First-principles data

crystal; case; theory; remark; result
bare Mo(110); "reaction MoCl5 → MoCl4* + Cl* at a full inhibitor layer of (dimethylamino)dimethyl(3,3,3-trifluoropropyl)silane (bound by SiMe2(C2H4CF3)(NMe2) → SiC7H15NF3* + ½ H2; 2.0 per nm²), less one molecule per cell,, 1.54 nm² cell, gas at 10 Pa"; transition-state theory on r²SCAN+rVV10; "not checked against measurements; an upper limit; with estimated vibrations"; log10 of the reaction probability at 400 °C 0.0
TiN (100), bare; "reaction Mo(CO)6 → Mo(CO)5* + CO* at a full inhibitor layer of pivalic acid (bound by tBuCOOH → C5H9O2* + ½ H2; 3.9 per nm²), less one molecule per cell,, lateral cell area 1.78 nm², under 10 Pa of gas"; transition-state theory on optB88-vdW//r²SCAN+rVV10; "not checked against measurements; with estimated vibrations"; log10 of the reaction probability at 250 °C -28.6
a-SiO₂ with a surface OH coverage of 4.1 per nm²; "reaction O-H* + Ru(EtCp)2 → O-Ru(EtCp)* + EtCpH (Ru(EtCp)2 = bis(ethylcyclopentadienyl)ruthenium) at a full inhibitor layer of butanoic acid (bound by nPrCOOH + OH* → C4H7O2* + H2O; 3.4 per nm²), less one molecule per cell,, lateral cell area 1.45 nm², under 10 Pa of gas"; transition-state theory on optB88-vdW//r²SCAN+rVV10; "not checked against measurements; an unconfirmed saddle; one patch of a glass that a learned potential made; the slab has a lower form; with estimated vibrations"; log10 of the reaction probability at 250 °C -15.0
a-HfO₂ with a surface OH coverage of 6.7 per nm²; "reaction [C6H5O3P]H* + Hf(NMe2)4 → [C6H5O3P]Hf(NMe2)3* + HNMe2 (Hf(NMe2)4 = tetrakis(dimethylamido)hafnium) at a full inhibitor layer of phenylphosphonic acid (bound by PhPO3H2 + OH* → PC6H5O3* + H* + H2O; 3.3 per nm²), less one molecule per cell,, lateral cell area 1.19 nm², under 10 Pa of gas"; transition-state theory on HSE06-D3(BJ)//r²SCAN+rVV10; "not checked against measurements; an upper limit; one patch of a glass that a learned potential made; the reference layer relaxed to a lower form; with estimated vibrations"; log10 of the reaction probability at 250 °C 0.0
bare Ru(0001); reaction MoOCl4 → MoOCl3* + Cl*, 1.01 nm² cell, gas at 10 Pa; transition-state theory on r²SCAN+rVV10; "this method missed its lab check on sticking probabilities; a lower, reacted state exists; an upper limit; no saddle was found"; log10 of the reaction probability at 250 °C 0.0
clean Co(0001); "reaction Mo(PhEt)2 → C16H19Mo* + H* (by C-H scission; Mo(PhEt)2 = bis(ethylbenzene)molybdenum), lateral cell area 1.47 nm², under 10 Pa of gas"; transition-state theory on r²SCAN+rVV10; "this method missed its lab check on sticking probabilities; a higher saddle may lie on the way; a lower path may exist; a structure isn't fully relaxed; with estimated vibrations"; log10 of the reaction probability at 250 °C 0.0
amorphous MoO3 with 4.1 OH per nm² (a model of molybdenum's native oxide), carrying the product of Ru(cymene)(chd) → Ru(cymene)* + chd; reaction Ru(cymene)* + H2 → Ru(H2)* + cymene, lateral cell area 1.46 nm², under 10 Pa of gas; transition-state theory on optB88-vdW//r²SCAN+rVV10; "not checked against measurements; a lower path may exist; from a constrained structure, not a true saddle; one patch of a glass that a learned potential made; the precursor's own reaction is doubtful; with estimated vibrations"; log10 of the reaction probability at 250 °C -11.2
clean Cu(111); "reaction [C2F3O2]* + Ru(tmm)(CO)3 → [C2F3O2]Ru(tmm)(CO)2* + CO (Ru(tmm)(CO)3 = tricarbonyl(trimethylenemethane)ruthenium) at a full inhibitor layer of CF3COOH (bound by CF3COOH → C2O2F3* + ½ H2; 6.1 per nm²), less one molecule per cell,, lateral cell area 1.48 nm², under 10 Pa of gas"; transition-state theory on rev-vdW-DF2//r²SCAN+rVV10; "not checked against measurements; a higher saddle may lie on the way; no saddle was found; the products lie above the transition state; with estimated vibrations"; log10 of the reaction probability at 250 °C -24.4
clean Rh(111); reaction MoO2Cl2 → MoO2Cl* + Cl*, lateral cell area 0.99 nm², under 10 Pa of gas; transition-state theory on optB88-vdW//r²SCAN+rVV10; "r2SCAN+rVV10 missed its lab check on sticking probabilities; an upper limit; its electronic state is in doubt; no saddle was found; r2SCAN+rVV10's magnetism here may be an artefact"; log10 of the reaction probability at 250 °C 0.0
Si₀.₅Ge₀.₅(100) with OH on each dimer's Si and H on its Ge, on alternate sides of the row; reaction O-H* + MoF6 → O-MoF5* + HF, lateral cell area 1.22 nm², under 10 Pa of gas; transition-state theory on HSE06-D3(BJ)//r²SCAN+rVV10; "r2SCAN+rVV10 missed its lab check on sticking probabilities; one random arrangement of the alloy"; log10 of the reaction probability at 250 °C -0.9
clean W(110); "reaction Hf(MeCp)2Me2 → C14H19Hf* + H* (by C-H scission; Hf(MeCp)2Me2 = dimethylbis(methylcyclopentadienyl)hafnium) at a full inhibitor layer of acetic acid (bound by AcOH → C2H3O2* + ½ H2; 7.4 per nm²), less one molecule per cell,, lateral cell area 1.48 nm², under 10 Pa of gas"; transition-state theory on rev-vdW-DF2//r²SCAN+rVV10; "not checked against measurements; with estimated vibrations"; log10 of the reaction probability at 250 °C -26.8
Co native oxide surface model: wurtzite CoO(0001), 5.7 OH/nm², all bridging; reaction O-H* + HfCp(NMe2)3 → O-Hf(C5H5)(NMe2)2* + HNMe2 (HfCp(NMe2)3 = (cyclopentadienyl)tris(dimethylamido)hafnium), lateral cell area 1.40 nm², under 10 Pa of gas; transition-state theory on r²SCAN+rVV10; "this method missed its lab check on sticking probabilities; an upper limit; no saddle was found"; log10 of the reaction probability at 250 °C 0.0